Computed values

* amorphous Sn0.44In0.21Al0.2Ga0.15O1.72: r2SCAN+rVV10 (remark: a learned potential made the glass) density 6.006 g/cm³, Young's modulus 132 GPa, mean coordination of the cations 5.46, mean bond length 2.026 Å, formation energy -2.06 eV/atom
* amorphous Te0.36Se0.33Ge0.31: r2SCAN+rVV10 (remark: a learned potential made the glass) density 4.847 g/cm³, Young's modulus 19.4 GPa, mean coordination 2.65, mean bond length 2.524 Å, formation energy -0.0678 eV/atom
* amorphous In0.45Sn0.32Al0.23O1.66: r2SCAN+rVV10 (remark: a learned potential made the glass) density 6.118 g/cm³, Young's modulus 116 GPa, mean coordination of the cations 5.48, mean bond length 2.060 Å, formation energy -2.08 eV/atom
* amorphous Zr0.72Al0.28O1.86: r2SCAN+rVV10 (remark: a learned potential made the glass) density 4.970 g/cm³, Young's modulus 135 GPa, mean coordination of the cations 5.94, mean bond length 2.061 Å, formation energy -3.54 eV/atom
* amorphous silicon calcium oxynitride (Ca/(Si+Ca) = 0.34, N/(N+O) = 0.59): r2SCAN+rVV10 (remark: a learned potential made the glass) density 2.916 g/cm³, Young's modulus 124 GPa, mean coordination of the cations 4.76, mean bond length 2.054 Å, formation energy -2.01 eV/atom
* amorphous Hf0.65Si0.19Sr0.16O1.84: r2SCAN+rVV10 (remark: a learned potential made the glass) density 7.242 g/cm³, Young's modulus 112 GPa, mean coordination of the cations 6.08, mean bond length 2.151 Å, formation energy -3.54 eV/atom
* amorphous Al50La40Si10 oxide: a learned potential density 4.413 g/cm³, number density 70.12 atoms/nm³, mean coordination of the cations 5.295
* amorphous Si0.48Al0.34Ca0.18O1.65: r2SCAN+rVV10 (remark: a learned potential made the glass) density 2.660 g/cm³, Young's modulus 77.4 GPa, mean coordination of the cations 4.45, mean bond length 1.879 Å, formation energy -3.13 eV/atom
* amorphous silicon aluminum oxynitride (Al/(Si+Al) = 0.17, N/(N+O) = 0.3): a learned potential density 2.589 g/cm³, number density 77.62 atoms/nm³, mean coordination of the cations 4.011
* amorphous Hf59Nb20La11Al10 oxide: r2SCAN+rVV10 (remark: a learned potential made the glass) density 7.490 g/cm³, Young's modulus 124 GPa, mean coordination of the cations 6.20, mean bond length 2.115 Å, formation energy -3.51 eV/atom
* amorphous W0.68N0.19Zn0.13: r2SCAN meta-GGA (remark: a learned potential made the glass) density 15.79 g/cm³, mean coordination 10.9, mean bond length 2.740 Å, formation energy 0.214 eV/atom
* amorphous Ge33.5S66.5: a learned potential density 2.527 g/cm³, number density 33.34 atoms/nm³, mean coordination 2.675